Task: estimate the rev-vdW-DF2 result for the reaction CH3CH2CHC* → CH3CHCHC* + H* on Mo(110) (remark: not checked against measurements).
Answer: ΔE_rxn (species adsorbed separately) -0.54 eV

Task: estimate the r2SCAN+rVV10//rev-vdW-DF2 result for the reaction ZnF* + H* → Zn* + HF* on Ru(0001) (remark: this method puts whole depositions too far uphill).
Answer: ΔE_rxn (species adsorbed separately) 1.06 eV